DFT results

ScPdP in F-43m; r2SCAN0; computed Eg (direct): 2.141 eV